First-principles data

| crystal | space group | case | method | remark | result |
|---|---|---|---|---|---|
| TaZn2 | P63/mmc, hexagonal | (11-23)-oriented surface | r²SCAN | - | surface energy per unit area 2.31 J/m^2 |
| CaAu | Cmcm | (150) surface | r2SCAN+rVV10 | - | workfunction 3.03 eV |
| Co2ZrO6 | P-31m, trigonal | - | r²SCAN | - | E_f -1.90 eV per atom |
| cadmium metagermanate ilmenite | - | - | r²SCAN | - | net magnetic moment μ 0.00 Bohr magnetons per atom |
| Ga4SbAs3 | P-43m | - | r2SCAN+rVV10, harmonic | - | lowest r2SCAN vibrational frequency among modes that double the unit cell (negative for an imaginary mode) 53 1/cm; r2SCAN maximum zone-center phonon frequency without the nonanalytic correction 256 1/cm; lowest optical phonon frequency ω_opt(Γ) in r2SCAN (< 0 if imaginary) 71 1/cm; average phonon frequency (r2SCAN) 172 1/cm; vibrational zero-point energy at the r²SCAN level 32.1 meV atom⁻¹; first phonon band gap edge ratio from r2SCAN (upper/lower, 1 when there is no gap) 1 |
| K3MoO4 | Pmn21, orthorhombic | - | r2SCANh | the magnetic order is undecided | net magnetic moment μ 0.00 Bohr magnetons per atom |
| Li4Mn3Fe(BO3)4 | P1 | - | r2SCAN+U | - | piezoelectric charge coefficient d33 along the direction of its maximum 5.8 pC/N; piezoelectric coefficient e33 along the direction of its maximum 0.29 C m⁻²; maximum e31,f 0.66 C m⁻²; hydrostatic charge constant (dh) 1.0 pC/N; max. piezoelectric shear coefficient d_shear 8.08 pC/N |
| Tl2CdGeTe4 | I-42m, tetragonal | - | Boltzmann equation in r2SCAN+rVV10 | - | off-diagonal share of the lattice thermal conductivity at 300 K from r2SCAN Boltzmann transport 21.86 %; κL,max/κL,min at 300 K (r2SCAN, BTE) 2.33; minimum over directions of the lattice thermal conductivity κl at 300 K from r2SCAN Boltzmann transport 0.25 W m-1 K-1; mean ratio of phonon line width to phonon frequency at 300 K (DFT-BTE, r2SCAN) 6.37 %; κl,avg (300 K, phonon BTE, r2SCAN) 0.35 W m-1 K-1; average κ_lat (r2SCAN+vdW, 300 K, grain size 20 nm) 0.277 W m-1 K-1 |